Simulation summary

Compound & Space group & Theory & ΔE$_{f}$ [eV/atom] \\
\hline
Rb$_{2}$ReClF$_{5}$ & #107 & r2SCAN & -2.55 \\